First-principles data

With DFT (LDA), we obtain for a sheet of ZnTe (space group R-3m) (3 layers) a mean electron mass of 0.10 electron masses.
Calculations on KRbSn2S3 (space group R-3m) with TASK yield a mean electron mass of 0.31 electron masses.
With DFT-r2SCAN, we obtain for Ca6HfO8 (space group Fm-3m) a mean electron mass of 0.70 electron masses.
With r2SCAN+D3(BJ), we obtain for Cs2CaCd2S4 (space group C2/m) a mean electron mass of 0.31 electron masses.
Calculations on stibnite Sb2S3 (space group Pnma) with TPSS yield a mean electron mass of 0.40 electron masses.
Calculations on Rb2MgZnAu2Te4 (space group C222) with DFT-r2SCAN yield a mean electron mass of 0.27 electron masses.
Calculations on a sheet of Hf3TiS3Se5 (space group Pm) (2 layers) with r2SCAN+D3(BJ) yield a mean electron mass of 0.41 electron masses.
Calculations on AgAlSTe (space group Cc) with vdW-DF-cx yield a mean electron mass of 0.15 electron masses.
Calculations on Rb2In2As2O (space group C2/m) with DFT-HSE06 yield a mean electron mass of 0.17 electron masses.
With HISS, we obtain for Hg2SiTe4 (space group I-42m) a mean electron mass of 0.14 electron masses.
With HSE06+D3(BJ), we obtain for As3Se2SCl3 (space group R3) a mean electron mass of 0.32 electron masses.
With TPSS, we obtain for RbAgH2Br4 (space group I222) a mean electron mass of 0.41 electron masses.
Calculations on MgCd4Se5 (space group Cm) with DFT-r2SCAN yield a mean electron mass of 0.13 electron masses.
Calculations on an ultrathin sheet of In2SeS (space group P6_3mc) (2 ML) with DFT (LDA) yield a mean electron mass of 0.18 electron masses.
Calculations on an ultrathin sheet of SiSe (space group Cmc2_1) (layer count 1) with rVV10 yield a mean electron mass of 0.49 electron masses.
With DFT-r2SCAN, we obtain for AlGaSe3 (space group Cc) (remark: doubtful) a mean electron mass of 0.28 electron masses.
Calculations on HfO2 (space group Pbcn) with TPSS yield a mean electron mass of 0.97 electron masses.
Calculations on Cs2SnCl4I2 (space group I4/mmm) with SCAN+rVV10 yield a mean electron mass of 0.49 electron masses.
Calculations on Rb2Co2NiS4 (space group Fmmm) with HSE12s yield a mean electron mass of 0.83 electron masses.
With r2SCAN+D3(BJ), we obtain for Mo3S3SeTe2 (space group Cm) a mean electron mass of 0.76 electron masses.
Calculations on Be4CdTe5 (space group I-4m2) with HISS+SOC yield a mean electron mass of 0.37 electron masses.
With DFT-PBEsol, we obtain for Sr4Pb4S4Te3Se (space group R3m) a mean electron mass of 0.21 electron masses.
With DFT-PBEsol, we obtain for MgZnHf4O10 (space group Amm2) a mean electron mass of 0.52 electron masses.
With DFT-r2SCAN, we obtain for ScTiTaO6 (space group P4_2nm) a mean electron mass of 2.06 electron masses.
With DFT-r2SCAN, we obtain for SnGeSe4 (space group P-42c) a mean electron mass of 0.19 electron masses.
With mBEEF, we obtain for Pb2CdSe3 (space group P-3m1) a mean electron mass of 0.23 electron masses.
With DFT-r2SCAN, we obtain for Ba2SiSeS4 (space group Cm) (remark: doubtful) a mean electron mass of 0.71 electron masses.
With DFT-PBEsol, we obtain for Tl2GeF6 (space group Fm-3m) a mean electron mass of 0.57 electron masses.
With rSCAN, we obtain for an ultrathin sheet of In4Se3S a mean electron mass of 0.21 electron masses.
With DFT-PBEsol, we obtain for Cs5AuAs2 (space group R-3m) a mean electron mass of 0.45 electron masses.
With SCAN, we obtain for In3TaO4 (space group Imm2) (remark: doubtful) a mean electron mass of 0.45 electron masses.
Calculations on AlGa4N3As2 (space group P1) with DFT-PBEsol yield a mean electron mass of 0.09 electron masses.